Computed values

crystal & symmetry & system & theory & remark & result & expt. \\
\hline
MoTi & Cmme & - & optPBE-vdW & - & volume 16.4 Å³/atom & - \\
Hf₂S₂Se₄Ta & P3m1 & - & r²SCAN+rVV10 & - & lowest optical phonon at the zone centre (negative if imaginary) 19.37 cm⁻¹ & - \\
Br₄Cl₂CsLiSn & C2 & -1% biaxial strain in the (001) plane & HSE06 & - & volume 36.1 Å³/atom & - \\
IrRh₂Ti & P4/mmm & - & PET-MAD-S 1.6 (machine-learned potential) & - & volume 14.1 Å³/atom & - \\
PdNiSi2 & Pmn21 & - & r2SCAN & - & electron-phonon coupling constant λ 0.320; electrons' mean free path at 300 K 10.00 nm & - \\
F₄Rb₂V & I4/mmm & - & r2SCAN & - & lattice constant a 4.158 Å; lattice constant c 13.83 Å; density 4.137 g/cm³; mean distance to the nearest neighbour 2.287 Å & - \\
NbO₃Rb & P4mm & - & r2SCAN & - & calculated band gap 2.10 eV & - \\
zinc-blende GaSb & - & at 3 GPa & WC & - & calculated band gap 0.33 eV & GaSb (sphalerite, F-43m) at ambient pressure: band gap = 0.68 eV (298 K) \\
SeSnTe₃Ti & P3m1 & - & rVV10 & - & formation energy -0.27 eV/atom & - \\
MnSbSnSr & Cmcm & - & vdW-DF-cx & doubtful: it includes the strain energy of another functional's geometry & formation energy -0.28 eV/atom & - \\
FeMn₂Ni & Pmm2 & at 6 GPa & HSE06 & - & calculated band gap 0.00 eV & - \\
AlNbO₄ & I-4m2 & - & TASK & doubtful & electron effective mass 0.60 m_e & - \\
ordered In₀.₂₅Al₀.₇₅S & P6₃mc & - & PET-MAD-S 1.6+D3(BJ) (machine-learned potential) & - & volume 22.7 Å³/atom & - \\
Cd4SnSe5 & I4/mmm & +2% uniaxial strain along [110], other dimensions held & LDA & - & density of states within about 0.2 eV of the Fermi level 0.192 states/eV per atom; energy relative to the unstrained cell 3.268 meV/atom; uniaxial stress, positive in tension 2.265 GPa & - \\
LiS₈ & P-1 & at 6 GPa & SCAN+rVV10 & - & density of states within about 0.2 eV of the Fermi level 0.218 states/eV per atom & - \\
LaAuGa & Imm2 & - & r2SCAN & - & resistivity at 300 K 42.7 μΩ cm & - \\